Calculated properties

Compound  Symmetry  Functional  Elastic stiffness C44 [GPa]  Elastic stiffness C55 [GPa]  Elastic stiffness C66 [GPa]
AgLa2Se  Cmcm  r²SCAN+rVV10  21.7  52.9  10.8